When Al on Zr's site next to Cl on O's site in monoclinic ZrO2 in P21/c (charge -1, spin 1/2, on the O site with 3 Zr at a mean 2.09 Å, about C1 symmetry, nucleus: Zr with 7 O at 2.07 to 2.27 Å, 3.19 Å from the atom with the most spin) is calculated with PBEsol on HSE06 geometries (remark: hardly checked against measurements for such a metal; the orbital term is left out, and may be large; the isotropic part lacks core polarization), the b(⁹¹Zr) (axial hf coupling, A∥ = a + 2b) is -6.56 MHz.